## ZrIr3 (110)/BP (110) junction
r2SCAN+rVV10 results
shortest distance across: 2.08 Å
interface dipole: -0.711 eV

## Re (10-10)/BaS (100) junction
r2SCAN+rVV10 results
shortest distance across: 2.46 Å
interface dipole: 2.51 eV

## Rh (111)/GaAs (111)A junction, coincidence cell 2
r2SCAN+rVV10 results
shortest distance across: 2.40 Å
interface dipole: 1.11 eV

## HfS3 (001)/cubic C (100) junction, coincidence cell 3
r2SCAN+rVV10 results
shortest distance across: 1.80 Å
interface dipole: -0.299 eV

## SrPd2 (110)/CuBSe2 (101) junction
r2SCAN+rVV10 results
shortest distance across: 2.44 Å
interface dipole: -0.551 eV

## Ti4O5 (001)/LaCuOS (001) junction
r2SCAN+rVV10 results
shortest distance across: 2.09 Å
interface dipole: -1.23 eV

## LaSe (100)/PbS (100) junction
r2SCAN+rVV10 results
shortest distance across: 2.98 Å
interface dipole: -0.853 eV

## Sb (0001)/Sb2S3 (100) junction
r2SCAN+rVV10 results
shortest distance across: 3.42 Å
interface dipole: 0.00237 eV